Calculated properties

Cd2ZnSe2S (No. 44), temperature: 300 / r2SCAN / lattice thermal conductivity along c at 300 K by the Boltzmann equation in r2SCAN 6.65 W/(m K)
Li2CdTiO4 (No. 31), temperature: 300, grain: 20 / r2SCAN / lattice thermal conductivity along c at 300 K by the Boltzmann equation in r2SCAN 5.71 W/(m K)